* aqueous conversion of [Y(C6H4O2)(OH)(H2O)5] (dodecahedral, singlet, ligand bound by 2 phenolic O) to [Y(C6H4O2)(OH)(H2O)4] (pentagonal bipyramidal, singlet, ligand bound by 2 phenolic O), balanced by liquid water; ligand, in any protonation state: catecholate: LC-ωPBE-D3(BJ)/SMD//B3LYP-D4 with no outer waters (remark: not checked against measurements) standard Gibbs energy change at 25 °C -20.2 kJ/mol
* ZB indium monoarsenide, Ni_In defect, neutral charge state, spin moment 3 μ_B, defect density 1×10²⁰ cm⁻³: PBEsol (partly with r2SCAN force constants) + T-matrix and Boltzmann transport (remark: the same calculation in r2SCAN missed its lab check; leaves out scattering by the defect's spin or reorientation; the change in the bonds probably reaches beyond the atoms calculated; from a small supercell, whose images affect the defect strongly; the host's gap nearly or wholly closes in this functional; sensitive to a small gap between the defect's levels) mean phonon-defect scattering rate from the force-constant change alone (0.5 THz) 0.24 ns⁻¹, mean phonon-defect scattering rate from the force-constant change alone (1 THz) 5.7 ns⁻¹, mean phonon-defect scattering rate from the force-constant change alone (1.5 THz) 51 ns⁻¹, mean phonon-defect scattering rate from the force-constant change alone (2 THz) 39 ns⁻¹
* aqueous reaction with reactants H2O2 and Si(OH)(NHSiH3)3 and products SiH3(NH2) and Si(OH)(OOH)(NHSiH3)2, solutes in molecular (undissociated) form, 1 M in pure water, implicit solvation only: ωB97M-V/C-PCM//B3LYP-D4 (remark: checked against only a few measurements) Gibbs energy of reaction at 25 °C -21.4 kJ/mol
* Mo(110), with half a layer of O in threefold hollows (2×1), one impact of a neutral 25 eV Ar atom, incident along the normal, aimed at a point 0.1 Å from the middle of the widest gap between the top atoms, on a line that passes 1.57 Å from Mo 0.1 Å below the top and 1.60 Å from Mo 0.1 Å below the top, slab at 0 K, depths below the host's highest atom, negative above it: r2SCAN molecular dynamics (remark: one trajectory, not a mean) gain in potential energy (at 1.2 fs) -0.04 eV, gain in potential energy (at 7.1 fs) 0.00 eV, gain in potential energy (at 13 fs) 0.40 eV, gain in potential energy (at 19.1 fs) 1.91 eV, gain in potential energy (at 25.4 fs) 6.58 eV, gain in potential energy (at 31.5 fs) 14.06 eV
* SiH2CH3 adsorbed on Si-terminated IrSi(011) (b < a < c) precovered with 8.9 Cl nm⁻², slab cell with a surface area of 1.57 nm²: optB88-vdW//rev-vdW-DF2 (remark: the same calculation in rev-vdW-DF2 missed its lab check on clean surfaces) formation energy (against CH4(g), SiH4(g) and H2(g)) -0.68 eV, change in adsorption energy from the clean surface (positive if weaker) 0.52 eV
* amorphous InGaZnO4 with 6.9 OH per nm², surface O atom (bonded to Ga, and to Mo of the adsorbate; 0.6 Å below the adsorbate-free surface's top heavy atom) beside the adsorbed product of the step O-MoF5* + H2O → O-MoF4(OH)* + HF (earlier: MoF6 binds at O-H and loses F as HF), coverage 0.86 per nm²: r2SCAN on r2SCAN+rVV10 geometries (remark: one small patch, and a learned potential made the glass; the surface is metastable, as it has a lower form; the product may have lower forms) Bader charge of O (ground state) -0.98 e
* alpha-quartz silicon(IV) oxide (P3221), nearest-neighbor Ga_Si–Ga_Si pair, lowest formation energy configuration for each q: HSE06 (remark: not checked against measurements) relaxation volume (charge 0) 26.0 Å³, slope of the formation energy with tensile biaxial strain in the (001) plane (charge 0) -143 meV/%, slope of the formation energy with tensile strain under uniaxial stress along [100] (charge 0, minimum over orientations) -93 meV/%, slope of the formation energy with tensile strain under uniaxial stress along [100] (charge 0, maximum over orientations) -27 meV/%
* hafnon (hafnium(IV) silicate), Bi_Hf defect, charge +1, atom: Si with 4 O at 1.61 to 1.64 Å, 3.0 Å from the defect: PBEsol ΔSCF on r2SCAN geometries (remark: such values missed their lab check; the frozen core may make Si's shifts 10 to 20% too large) core-level Si 2p binding-energy shift (relative to the perfect crystal) 0.41 eV
* Br + Al(CH3)2Cl → HBr + Al(CH2)(CH3)Cl (abstraction, gas phase): PW6B95-D3(BJ)//ωB97X-D3(BJ) reaction enthalpy at 298 K 50.7 kJ/mol
* gas-phase dissociative electron attachment e⁻ + PdH(hfac) → Pd(hfac)⁻ + H, hfac: hexafluoroacetylacetonato: PBE0-D3(BJ)//ωB97X-D3(BJ) (remark: not checked against measurements) thermochemical threshold energy at 0 K 0.32 eV
* H interstitial in an amorphous In-W mixed oxide (In:W = 5:1 by moles of metal), avg. over O positions bonded to 1 In: r2SCAN (remark: a learned potential made the glass; not checked against measurements) energy relative to the average O site (charge +1) 0.12 eV
* product complex of the gas-phase reaction Hf(MeCp)2(CH3)2 + SiH(NH2)3 → HfH(MeCp)2(CH3) + Si(CH3)(NH2)3, singlet; second reactant: a molecular model of a hydride on nitride; surface modeled: silicon nitride: ωB97X-D3(BJ) entropy at 298 K and 1 bar relative to the separated reactants -202.1 J/(mol K), Hf-N distance (additional bond between the two reactants) 2.45 Å, Hf-N Mayer bond order (additional bond between the two reactants) 0.34, total Hirshfeld charge on the first reactant's atoms -0.07 e